DFT results

1. Sr2PtGa (R3m, No. 160): r2SCAN+rVV10 mean atoms-in-molecules (AIM) basin volume for Sr 36.0 Å3, mean atoms-in-molecules (AIM) basin volume for Pt 36.6 Å3, mean atoms-in-molecules (AIM) basin volume for Ga 24.5 Å3
2. Ca2IrO4 (Cmmm, No. 65): r2SCAN logarithmic volume derivative of the magnetic moment 0.07, bulk modulus B 106 GPa
3. LaRh4Ga6 (P-6m2, No. 187): r2SCAN CIE 1976 lightness 82, a* 0.00, CIELAB yellow-blue coordinate b* 7, colour coordinate C* (CIELAB) 7
4. ordered SrMg2Sn1.5Ge0.5 (P-4m2, No. 115): r2SCAN minimum magnesium–tin bond distance d_min 2.76 Å, minimum magnesium–germanium bond distance d_min 2.82 Å, minimum strontium–magnesium bond distance d_min 3.61 Å
5. PdSnSe4 (C2/m, No. 12): r2SCAN+rVV10 conduction-band mass along the layers 0.55 m0, n-type DOS effective mass 1.8 m0, effective conduction band density of states (300 K) 6e+19 per cm³, spacing of the two lowest CBs 0.58 eV, hole effective mass mh* 0.33 m0, in-plane mh* 0.60 m0
6. Cs4Pm3TbSe8 (R-3m, No. 166): HSE06 (remark: 4f levels left out) calculated band gap 2.54 eV
7. Ti3Mn2Co (P4/mmm): r2SCAN ΔEf -0.22 eV atom⁻¹
8. BaSb2P (C2/m): r2SCAN+rVV10 ΔEf -0.65 eV atom⁻¹